DFT results

* gaseous bismuth trichloride (BiCl3), Cl atom (bonded to Bi; one of 3 alike), isolated molecule: RPBE ΔSCF on r2SCAN+rVV10 geometries (remark: its lab check passed, but lacked some of these elements) core-level Cl 2p3/2 binding energy (from the vacuum level, calibrated to one measured line) 205.30 eV, core-level Cl 2p3/2 binding-energy shift (relative to Cl bonded to H in gaseous HCl) -2.09 eV
* β-Si3N4(0001) with 6.0 NH2 and 6.0 NH per nm², Cl atom (in BCl2; bonded to B; one of 2 alike) of the adsorbed product of the step N-H* + BCl3 → N-BCl2* + HCl, coverage 0.67 per nm²: HSE06 ΔSCF on r2SCAN+rVV10 geometries (remark: its lab check passed, but had no case like this; the product may have lower forms) core-level Cl 2p3/2 binding energy (from the vacuum level of the adsorbate-free surface, calibrated to one measured line) 204.18 eV